Calculated properties

Q: What does PET-OMat-S (machine-learned potential) give for CTa (10-10) [P63mc, hexagonal] (14.7-Å-thick slab)?
A: The E_surf is 1.81 J/m².
As measured, CTa (phase not stated) has a mean surface energy of 1.29 J/m² (1373 K).

Q: What does DFT (PBE) give for AgAl3La [I4mm, tetragonal]?
A: The electronic density of states near the Fermi level (within about 0.2 eV) is 0.280 states/eV per atom.

Q: What does DFT (PBEsol) give for a sheet of ordered SnS0.5Se1.5 (remark: doubtful)?
A: The ionization potential (IP) is 6.11 eV.

Q: What does r2SCAN meta-GGA give for B20 MnSi [P213]?
A: The length of lattice vector a is 4.557 Å.
In experiments on it, a = 4.56 Å.